Computed values

We ran DFT (PBE) on BeB5P3 in P3m1, no. 156 and found that its calculated bandgap is 0.6 eV. When cesium chromium sulfide (Cs6Cr5S8) in Cm, no. 8 is calculated with DFT (r2SCAN), the calculated bandgap is 1.4 eV. We ran hybrid DFT (HSE06) on NaOH in I41md and found that its calculated bandgap is 5.2 eV. When VTa2SiC in Cmcm, no. 63 is calculated with DFT (r2SCAN), the calculated bandgap is 0.0 eV.